First-principles data

## bare Rh(111), intact adsorbed Sn(NMe2)4, coverage 1.01 per nm²
r²SCAN on r²SCAN+rVV10 geometries results
remark: partly dissociated, with a bond stretched by over 18%; at best metastable, as a reacted form is lower
Φ (with adsorbate): 4.09 eV

## clean NiAl(110), intact adsorbed OH, adsorbed at an areal density of 1.08/nm²
r²SCAN on r²SCAN+rVV10 geometries results
Φ (with adsorbate): 4.26 eV

## clean W(110) surface, intact adsorbed Mo(CO)6, adsorbed at an areal density of 0.88/nm²
r²SCAN on r²SCAN+rVV10 geometries results
remark: at best metastable, as a reacted form is lower
Φ (with adsorbate): 4.89 eV

## bare C54-TiSi2(001), intact adsorbed CO, coverage 0.64 per nm²
r²SCAN on r²SCAN+rVV10 geometries results
remark: the thin slab distorts; the surface is metastable, as it has a lower form
Φ (with adsorbate): 4.05 eV

## clean Ir(111) surface, reacted SiH3(NMe2) (split into C2H6NSi (on Ir) and 3 × H (on Ir)), adsorbed at an areal density of 0.98/nm²
r²SCAN on r²SCAN+rVV10 geometries results
remark: other products may be lower
Φ (with adsorbate): 4.26 eV

## Mo(110)-(2×1)-O (θ = 1/2, 3-fold hollow sites), intact adsorbed benzaldehyde, adsorbed at an areal density of 0.89/nm²
r²SCAN on r²SCAN+rVV10 geometries results
Φ (with adsorbate): 4.75 eV

## clean TiN(100), intact adsorbed SiH(NMe2)3, adsorbed at an areal density of 0.86/nm²
r²SCAN on r²SCAN+rVV10 geometries results
Φ (with adsorbate): 2.42 eV

## clean Ru(0001) surface, adsorbed product of the step N2H4 → NHNH2* + H* (N2H4 dissociates at a bond to H), adsorbed at an areal density of 0.99/nm²
r²SCAN on r²SCAN+rVV10 geometries results
remark: the product may have lower forms
Φ (with adsorbate): 4.05 eV

## clean CoSi2(111) surface with Si–Co–Si trilayer termination, intact adsorbed pyridine, adsorbed at an areal density of 0.91/nm²
r²SCAN on r²SCAN+rVV10 geometries results
Φ (with adsorbate): 3.56 eV

## clean Co(0001) surface, intact adsorbed acetic acid, adsorbed at an areal density of 1.19/nm²
r²SCAN on r²SCAN+rVV10 geometries results
Φ (with adsorbate): 3.75 eV

## clean Cu(111) surface, adsorbed product of the step RuO4 → RuO3* + O*, adsorbed at an areal density of 1.14/nm²
r²SCAN on r²SCAN+rVV10 geometries results
remark: the product may have lower forms
Φ (with adsorbate): 5.53 eV

## clean RuAl(110), intact adsorbed AlMe3, adsorbed at an areal density of 1.00/nm²
r²SCAN on r²SCAN+rVV10 geometries results
Φ (with adsorbate): 4.32 eV